Computed values

When the (010) surface of InAlP2 (Pmc21) (13.8 Å film) is calculated with rVV10, the surface energy σ is 0.79 J/m2.